Calculated properties

Within LDA, the (0 1 0) PdCs2Te2 surface (Immm, #71) (12.3 Å film) is found to have an ionisation energy of 3.7 eV. the (1 1 0) zinc-blende BeO surface (8.1 Å film) was studied in HISS, where its ionisation energy equals 9.1 eV. Within HSE06+D3, a freestanding sheet of TlLaI (P-3m1, #164) (1 layer) is found to have an ionisation energy of 4.2 eV. Within LDA, the (1 1 0) AlGaNAs surface (P2221, #17) (3.6 Å film) is found to have an ionisation energy of 5.6 eV. Within SCAN+rVV10, a neutral Te vacancy in a sheet of InSiTe3 (30-atom cell) (remark: doubtful) is found to have an ionisation energy of 5.4 eV. Within PBEsol, the (1 0 0) Zn2Hg2CdSe5 surface (Imm2, #44) (6.2 Å film) is found to have an ionisation energy of 5.2 eV. the (1 0 0) La2NBi surface (P4/nmm, #129) (9.5 Å film) was studied in HSE06, where its ionisation energy equals 3.1 eV. the (0 1 0) Zn2MgTe3 surface (Cc, #9) (6.6 Å film) was studied in LDA, where its ionisation energy equals 5.4 eV. Within LDA, the (010) surface of BiIn3Se6 (P21/m) (8.3 Å film) is found to have an ionisation energy of 5.8 eV. Within SCAN+rVV10, the (1 0 0) Ca2AsH surface (P4/nmm, #129) (8.7 Å film) is found to have an ionisation energy of 3.1 eV. Within r2SCAN, the (11-20) YbCsS2 surface (R-3m, #166) (7.9 Å film) (remark: 4f levels left out) is found to have an ionisation energy of 4.4 eV. Within r2SCAN, the (0 1 0) GaIn4PAs4 surface (Cm, #8) (8.4 Å film) is found to have an ionisation energy of 5.2 eV. Within vdW-DF3-opt1, a freestanding sheet of PbIn2F4 (I4/mmm, #139) (1 layer) is found to have an ionisation energy of 5.5 eV. Within PBEsol, the (010) surface of GaAl2As2Sb (Imm2) (18.5 Å film) is found to have an ionisation energy of 4.7 eV. the (11-20) ZnCd2S2Te surface (P3m1, #156) (8.3 Å film) was studied in PBEsol, where its ionisation energy equals 5.4 eV. Within rVV10, a freestanding sheet of HfAg2Cl6 (P-31m, #162) (4 layers) is found to have an ionisation energy of 7.0 eV.